Computed values

* Ru3Mo (space group Pmm2): r²SCAN ρλ figure of merit along the worst transport axis 7.84 ×10⁻¹⁶ Ω m²